At the r²SCAN level, the defect pair of ruthenium and off-center fluorine, each replacing one molybdenum atom, in cubic Mo (space group Im-3m) (separated by 2.66 Å, their lattice sites by 2.73 Å, 1 host atom adjacent to both, 4 Mo around F, 108-site supercell) (remark: this method missed its lab check on indium's pairs in Cu and Ag; may include binding to the vacancy beside F) shows a binding energy (positive if they attract) of 0.368 eV.